DFT results

Calculations on the reaction MoCl5 → MoCl4* + Cl* at a full inhibitor layer of pyrrole (bound by pyrrole + OH* → C4H4N* + H2O; 2.7 per nm²) on amorphous Al2O3 film surface with an areal OH density of 7.2/nm² (1.11 nm² cell, gas at 10 Pa) with transition-state theory on r2SCAN+rVV10 (remark: not checked against measurements; one patch of a glass that a learned potential made; the product can fall back, so it assumes a further step that takes 1 s; the slab has a lower form; with estimated vibrations) yield a log10 of the net rate per site in s⁻¹ at 250 °C, ignoring competing reactions of -8.5, a log10 of the net rate per site in s⁻¹ at 400 °C, ignoring competing reactions of -9.7 and a log10 of the net rate per site in s⁻¹ at 550 °C, ignoring competing reactions of -10.4.